Calculated properties

* OH-terminated amorphous SiO2 (4.1 OH nm⁻²), band of the bend of OH bonded to Si (mixed with the motion of the slab's own bonds; the 3rd highest in wavenumber of 3 such; one mode per cell) at the reacting site before the step O-H* + Si(nPr)(OMe)3 → O-Si(nPr)(OMe)2* + MeOH, supercell cross-section 1.5 nm²: r2SCAN+rVV10 (remark: one small patch, and a learned potential made the glass; less sure, as it couples to atoms that were held) share of the named motion in the band 70 %